Calculated properties

formula & space group & case & method & remark & result & experimental value \\
\hline
Ti₃CN₂ & #164 & O_N, 1 of 8 replaced & DFT-PBE & - & electronic density of states near the Fermi level (within about 0.4 eV) 0.393 states/eV per atom & - \\
MnS & - & (001)-oriented slab, thickness ~12 Å, Cd replacing the outermost Mn atoms & DFT-PBEsol & - & net spin moment 1.2 Bohr magnetons per atom & - \\
ferroelectric orthorhombic ZrO₂ & - & (100) facet, film 10.5 angstroms in thickness & DFT-r2SCAN & - & electron affinity 3.6 eV & ZrO2 (phase not stated): electron affinity 2.5 eV \\
β-SiC & - & neutral Liᵢ, supercell of 32 atoms & r2SCAN+D3(BJ) & doubtful: the moment doesn't fit the electron count, so bands are partly filled on this k-mesh & computed maximum bandgap in the neighbourhood of the Fermi energy 1.600 eV; computed ε(lowest unoccupied) − ε(highest occupied) 0.000 eV & undoped SiC (3C, F-43m): band gap 2.3 eV (indirect) \\